DFT results

## Pd$_4$Au$_2$Ag$_3$ in C2/m
PET-OMat-S (machine-learned potential) results
formation energy: -0.09 eV atom⁻¹

## Ba$_3$SrAu$_2$O in C2/m, -0.5% uniaxial deformation along [010]
DFT-PBEsol results
remark: doubtful: it relaxed to a cell whose proportions differ from the given one's by over 8%
V/N: 31.0 A^3/atom